Crystal & Space group & Case & Theory & Result \\
\hline
TlCuSe4 & P21/c & - & r²SCAN+rVV10 & lattice thermal conductivity in its best direction at 300 K by the Boltzmann equation in r2SCAN 0.54 W/(m K) \\
MgIrBi & F-43m & - & Meep, on r²SCAN+rVV10 & contrast of the mask's dense lines 97.3 %; mask's difference in best focus between two pitches 5.1 nm \\
MgBe4S5 & I-4 & - & r²SCAN+rVV10 & magnetic moment 0.00 μB/atom \\
LuCuZnAs2 & P3m1 & temperature: 900, bands: hse06, carriers: electrons, doping: 19 & strained cells' stresses (r²SCAN) & longitudinal modulus, as AMSET was given it 144 GPa \\